Computed values

A Ga atom (bonded to 4 O at 1.80 to 1.90 Å) in non-crystalline In–Ga–Zn oxide with [In]:[Ga]:[Zn] = 2:2:1 (defect-free, quenched sample 3) was studied in HSE06 on r2SCAN geometries (remark: such values missed their lab check; a learned potential made the glass), where its ⁷¹Ga C_Q equals -22.2 MHz.
Within LAK on r2SCAN geometries, a Ga atom (bonded to 4 O; 3.41 Å from the defect) at an O vacancy holding one H (charge +1; as H on metal; the missing O was bonded to 2 Ga and 1 Zn; nearest metals Ga at 1.8 Å, Zn at 2.0 Å, Ga at 2.5 Å, Zn at 3.1 Å and Ga at 3.3 Å) in amorphous Ga-Zn oxide (Ga:Zn = 2:1) (remark: such values missed their lab check; a learned potential made the glass) is found to have a ⁷¹Ga C_Q of 22.2 MHz.
Within HSE06 on r2SCAN geometries, a Ga atom (bonded to 4 O; 3.01 Å from the defect) at interstitial H (charge -1; as H on metal; nearest metals Ga at 1.5 Å, Ga at 3.0 Å, In at 3.0 Å, Ga at 3.1 Å and Ga at 3.2 Å) in indium gallium oxide (amorphous, 3 In per 1 Ga) (remark: such values missed their lab check; a learned potential made the glass; usually not the lowest form at this charge) is found to have a ⁷¹Ga C_Q of 23.5 MHz.
Within r2SCAN, a Ga atom (bonded to 5 O; 3.69 Å from the defect) at an O vacancy (charge 0; the missing O was bonded to 1 In, 2 Ga and 1 Zn; nearest metals In at 1.6 Å, Zn at 2.0 Å, Ga at 2.3 Å, Ga at 2.5 Å and Ga at 2.8 Å) in am-InGaZnO₄ (remark: such values missed their lab check; a learned potential made the glass) is found to have a ⁷¹Ga C_Q of -14.7 MHz and an asymmetry ηQ of the quadrupole coupling tensor of 0.67.
A Ga atom (bonded to 5 O at 1.83 to 2.11 Å) in non-crystalline In–Ga–Zn oxide with [In]:[Ga]:[Zn] = 10:1:1 (defect-free, quenched sample 2) was studied in r2SCAN with semicore states (remark: such values missed their lab check; a learned potential made the glass), where its ⁷¹Ga C_Q equals 17.5 MHz.
Within HSE06 on r2SCAN geometries, a Ga atom (bonded to 5 O; 2.49 Å from the defect) at interstitial H (charge +1; as a hydroxyl; nearest metals In at 2.4 Å, Ga at 2.5 Å, In at 2.6 Å, Ga at 3.0 Å and Ga at 3.4 Å) in indium gallium oxide (amorphous, 1 In per 5 Ga) (remark: such values missed their lab check; a learned potential made the glass) is found to have a ⁷¹Ga C_Q of 17.4 MHz.
A Ga atom (bonded to 4 O; 3.77 Å from the defect) (the higher in coupling of 2 such) at an O vacancy holding one H (charge -1; as H on metal; the missing O was bonded to 1 In and 2 Ga; nearest metals Ga at 1.4 Å, In at 1.9 Å, Ga at 2.1 Å, In at 3.4 Å and Ga at 3.5 Å) in non-crystalline In–Ga–Zn oxide with [In]:[Ga]:[Zn] = 1:4:1 was studied in r2SCAN (remark: such values missed their lab check; a learned potential made the glass; metals trap two of the electrons, and in HSE06 such forms are almost never as stable as charge +1), where its ⁷¹Ga C_Q equals 26.0 MHz and its asymmetry ηQ of the quadrupole coupling tensor equals 0.34.
A Ga atom (bonded to 5 O; 2.96 Å from the defect) at interstitial H (charge +1; as a hydroxyl; nearest metals Ga at 2.4 Å, Ga at 2.4 Å, Ga at 2.7 Å, Ga at 2.8 Å and Ga at 3.0 Å) in indium gallium oxide (amorphous, 1 In per 2 Ga) was studied in LAK on r2SCAN geometries (remark: such values missed their lab check; a learned potential made the glass; includes a lasting rearrangement of the glass), where its ⁷¹Ga C_Q equals 21.8 MHz.
Within r2SCAN, a Ga atom (bonded to 4 O at 1.79 to 1.93 Å) in amorphous In-Ga-Zn oxide (In:Ga:Zn = 5:1:3) (defect-free, quenched sample 4) (remark: such values missed their lab check; a learned potential made the glass) is found to have a ⁷¹Ga C_Q of -20.6 MHz and an asymmetry ηQ of the quadrupole coupling tensor of 0.66.
A Ga atom (bonded to 4 O; 3.78 Å from the defect) at interstitial H (charge -1; as H on metal; nearest metals In at 1.8 Å, Zn at 1.9 Å, Ga at 2.7 Å, In at 2.9 Å and In at 3.3 Å) in non-crystalline In–Ga–Zn oxide with [In]:[Ga]:[Zn] = 3:1:1 was studied in r2SCAN (remark: such values missed their lab check; a learned potential made the glass; usually not the lowest form at this charge), where its ⁷¹Ga C_Q equals -13.1 MHz and its asymmetry ηQ of the quadrupole coupling tensor equals 0.85.
A Ga atom (neighbours O at 1.84, 1.84 and 1.89 Å; H at 1.66 Å; nearest metal Ga at 3.12 Å; 1.66 Å from the defect) at an O vacancy holding one H (charge -1; as H on metal; the missing O was bonded to 1 In and 2 Ga; nearest metals Ga at 1.9 Å, Ga at 2.1 Å, In at 2.2 Å, In at 3.5 Å and Ga at 3.7 Å) in amorphous In-Ga oxide (In:Ga = 1:1) was studied in HSE06 on r2SCAN geometries (remark: such values missed their lab check; a learned potential made the glass; metals trap two of the electrons, and in HSE06 such forms are almost never as stable as charge +1), where its ⁷¹Ga C_Q equals -14.5 MHz and its asymmetry ηQ of the quadrupole coupling tensor equals 0.49.
A Ga atom (bonded to 4 O; 2.95 Å from the defect) at interstitial H (charge -1; as H on metal; nearest metals In at 1.8 Å, Zn at 2.0 Å, In at 2.8 Å, In at 2.9 Å and Ga at 2.9 Å) in amorphous In-Ga-Zn oxide (In:Ga:Zn = 2:1:1) was studied in LAK on r2SCAN geometries (remark: such values missed their lab check; a learned potential made the glass; usually not the lowest form at this charge), where its ⁷¹Ga C_Q equals 22.7 MHz.